Calculated properties

[r2SCAN+rVV10] C17H21N in P-1: conduction-band effective mass = 9.00 m_e
[r2SCAN+rVV10] MnSbO2At in P21/m: conduction-band effective mass = 0.83 m_e
[r2SCAN+rVV10] orthorhombic C5H5BF4KNO in Pbcm: conduction-band effective mass = 20.00 m_e
[r2SCAN+rVV10] monoclinic Cd2 Cs2 S1 Se2 in C2/m: conduction-band effective mass = 0.27 m_e
[r²SCAN] scheelite-type barium molybdate in I41/a: conduction-band effective mass = 3.30 m_e
[r2SCAN+U] triclinic Cr2 Li1 O6 Ti1 in P1: conduction-band effective mass = 8.40 m_e
[r²SCAN] monoclinic CaNb2O6 (calcium metaniobate) in C2/m: conduction-band effective mass = 1.30 m_e
[r2SCAN+U] Mg14FeAlO16 in Pmmm: conduction-band effective mass = 0.38 m_e